r²SCAN+rVV10 predicts that La6CuSb2 [P-62m] has a formation energy of -0.73 eV/atom.